MN12-SX predicts that gahnite (zinc aluminate) has a calculated E_gap of 5.97 eV. DD-RSH-CAM gives barium stannate (BaSnO3) (R-3) (under an applied pressure of 20 GPa) a calculated E_gap of 6.13 eV. In experiments on BaSnO3 (perovskite, Pm-3m) at ambient pressure, the band gap is 3.1 eV. DD-r2SCANH gives Sc6AsN5 (P31m) a calculated E_gap of 3.01 eV. HSE06 gives La2YNi9 (R-3m) a calculated E_gap of 0.00 eV. r2SCAN+D3(BJ) gives Hf2TiTe6 (C2/m) (+2% (100) biaxial strain, out-of-plane dimension fixed) a calculated E_gap of 0.00 eV. LDA gives Sn2PtS3Se3 (P3m1) (under an applied pressure of 3 GPa) a calculated E_gap of 0.00 eV. HSE06 gives Pd2BiTe (P-6m2) (-2.4% [1-100] uniaxial strain) a calculated E_gap of 0.00 eV. HSE06 gives BTe (Fmm2) a calculated E_gap of 1.99 eV. LDA predicts that PbGeSeO6 (P312) (-1.5% [0001] uniaxial strain) has a calculated E_gap of 1.35 eV. HSE06 predicts that chalcopyrite zinc silicon arsenide (+1.2% [001] uniaxial strain) has a calculated E_gap of 1.91 eV. Measurements on unstrained ZnSiAs2 (chalcopyrite, I-42d) find a band gap of 1.7 eV (298 K). HSE06 gives Pb7SiC4 (P3m1) (under an applied pressure of 4 GPa) a calculated E_gap of 0.00 eV. LDA predicts that antiperovskite tetracobalt nitride (under an applied pressure of 12 GPa) has a calculated E_gap of 0.00 eV.